According to r2SCAN+rVV10 with HSE06 band edges, CuAlS2 (110) (I-42d)/La2Zr2O7 (110) (Fd-3m) has a valence offset (film less substrate) of 1.77 eV and a conduction offset (film less substrate) of -0.642 eV. At the r2SCAN+rVV10 level, SbTe2 [P-3m1, no. 164] shows a work of adhesion to MgO(001) by r2SCAN+rVV10 of 0.28 J/m² and an energy of the interface with MgO(001) by r2SCAN+rVV10 of 1.18 J/m². According to r2SCAN+rVV10, Im-3m Mo(100) on Fm-3m SrTe(100) (remark: this method failed a lab check: work of separation) has a work of separation of 1.32 J/m². According to r2SCAN+rVV10, a film of TlAlF4 (001) (P4/mmm) on KAlF4 (001) (P4/mbm) has a work of separation of 0.734 J/m², a shortest distance across of 2.65 Å and an interface dipole of 1.03 eV. According to r2SCAN with hybrid band edges, a Hf0.6Ga0.4O1.8/4H-SiC stack (remark: a learned potential made the glass; this method failed a lab check: barrier for electrons) has an electron barrier of 0.288 eV. According to r2SCAN+rVV10, Pnma YF3(010) on Pnma BaCu2S2(100) has a work of separation of 0.882 J/m², a shortest distance across of 2.56 Å and an interface dipole of -0.223 eV. According to r2SCAN+rVV10 with HSE06 band edges, Immm CsS(101) on F-43m CdSe(110), fit 2 has a valence offset (film less substrate) of 1.41 eV and a conduction offset (film less substrate) of 2.73 eV. According to r2SCAN+rVV10, a film of CsCl (110) (Pm-3m) on Cs2O (0001) (R-3m) has a work of separation of 0.184 J/m², a shortest distance across of 3.65 Å and an interface dipole of -0.170 eV. At the r2SCAN+rVV10 level, P42/mnm MoO2(101) on R-3m Sr3V2O8(0001) (remark: this method failed a lab check: work of separation) shows a work of separation of 1.30 J/m². At the r2SCAN+rVV10 with HSE06 band edges level, RbI (100) (Fm-3m)/HfO2 (100) (P42/nmc), lattice match 2 shows a valence offset (film less substrate) of 0.903 eV and a conduction offset (film less substrate) of -0.796 eV. According to HSE06+SOC, the Al0.4375In0.5625P/GaP0.8125As0.1875 heterojunction on a (001) In0.4375Ga0.5625P substrate has an electron barrier from the first layer into the second of -0.0864 eV, a hole barrier from the first layer into the second of -0.428 eV, a theoretical first layer's gap of 2.20 eV and a theoretical second layer's gap of 1.69 eV. At the r2SCAN+U level, the (110) double perovskite Ba2NiMoO6 surface [Fm-3m, no. 225] shows an ionization potential of 5.70 eV. At the r2SCAN+rVV10 level, I-42d CuGaS2(110) on Fd-3m La2Zr2O7(110) shows a work of separation of 0.777 J/m², a shortest distance across of 1.86 Å and an interface dipole of 1.54 eV. In the lab, IrSi on Si shows a Schottky barrier for electrons of 0.93 eV ((100) face, n-type) and a Schottky barrier for holes of 0.13 eV (p-type). At the r2SCAN with HSE06 band edges level, Si (110) with an IrSi overlayer shows an electron barrier of 0.652 eV and a hole barrier of 0.467 eV. According to r2SCAN+rVV10, a film of MoTe2 (0001) (P63/mmc) on CuGaS2 (101) (I-42d) has a work of separation of 0.296 J/m², a shortest distance across of 2.62 Å and an interface dipole of -0.558 eV. According to r2SCAN+rVV10, a film of LaS (100) (Fm-3m) on CuGaTe2 (110) (I-42d) has a shortest distance across of 3.18 Å and an interface dipole of -2.27 eV. According to HSE06+SOC, the Mg0.6875Cd0.3125S/In0.0625Al0.4375Ga0.5As heterojunction on a (110) Ge substrate (remark: this method failed a lab check: barrier for electrons) has an electron barrier from the first layer into the second of 0.325 eV. According to r2SCAN+rVV10, a WSeTe/W0.25Mo0.75S2 heterobilayer has a binding energy of 17.9 meV/Å², a spacing of 3.66 Å and an interface dipole of -0.118 eV. According to r2SCAN, InAlAs2 (001) with a ScSi overlayer has an interface energy of -0.709 J/m². At the r2SCAN+rVV10 level, a film of LiC (112) (Immm) on MoSe2 (0001) (P63/mmc), lattice match 2 shows a work of separation of 0.252 J/m², a shortest distance across of 3.09 Å and an interface dipole of 0.0958 eV. According to HSE06, manganese mononitride [F-43m, no. 216] has a theoretical band gap of 0.00 eV. In experiments on Au on ZnTe, the Schottky barrier for holes is 0.65 eV. According to r2SCAN+rVV10 with HSE06 band edges, the Au (111) (Fm-3m)/ZnTe (110) (F-43m) interface (remark: this method failed a lab check: a barrier's change between two metals on one substrate) has an electron barrier of 1.24 eV and a hole barrier of 0.792 eV. At the r2SCAN+rVV10 level, a film of SnTe (110) (Fm-3m) on SrTiO3 (110) (Pm-3m) shows a work of separation of 0.460 J/m², a shortest distance across of 2.21 Å and an interface dipole of 0.534 eV. At the r2SCAN+rVV10 level, the brookite-structured TiO2 (110)/Tl (0001) interface shows a spacing of 2.20 Å. At the r2SCAN+rVV10 level, TiAl(101) on Al2O3(100) (β-gallia structure) (remark: this method failed a lab check: a work of adhesion's change between two substrates) shows a work of separation of 0.820 J/m², a work of adhesion (at most twice the metal's surface energy) of 0.825 J/m² and a contact angle of 127 degrees. According to r2SCAN+rVV10, a film of ZrB2 (0001) (P6/mmm) on GaSe (0001) (P63/mmc) (remark: this method failed a lab check: work of separation) has a work of separation of 1.71 J/m². According to r2SCAN+rVV10 with HSE06 band edges, Li2O (111) (Fm-3m)/SrTiO3 (100) (Pm-3m) has a valence offset (film less substrate) of 0.233 eV and a conduction offset (film less substrate) of 3.56 eV. According to r2SCAN+rVV10 with HSE06 band edges, a PtSe2/Bi2Te3 heterobilayer has an electron barrier from the lower sheet into the upper of 0.983 eV. At the HSE06+SOC level, the In0.1875Al0.25Ga0.5625N/Ga0.4375Al0.5625N heterojunction on a (0001) GaN substrate shows an electron barrier from the first layer into the second of 0.882 eV, a theoretical first layer's gap of 3.03 eV and a theoretical second layer's gap of 4.22 eV. According to r2SCAN+rVV10, a film of As2Te3 (201) (C2/m) on ZnTe (110) (F-43m) has a work of separation of 0.220 J/m², a shortest distance across of 2.82 Å and an interface dipole of -0.316 eV. According to r2SCAN+rVV10, P-6m2 WC(10-10) on Pnma LaYO3(100) (remark: this method failed a lab check: work of separation) has a work of separation of 1.80 J/m². At the r2SCAN with HSE06 band edges level, CdSe (000-1) with a Ca overlayer (remark: this method failed a lab check: a barrier's change between two contacts on one III–V crystal; this method failed a lab check: a barrier's change between two nitrides or other such compounds on Si or Ge) shows an electron barrier of 0.196 eV and a hole barrier of 1.22 eV.